Computed values

* tetragonal NbRuGe2 [I-4m2]: DFT (PBE) density of states N(E) averaged over approximately E_F ± 0.2 eV 0.753 states/eV per atom, avg. Fermi velocity v_F 3.989 10⁵ m/s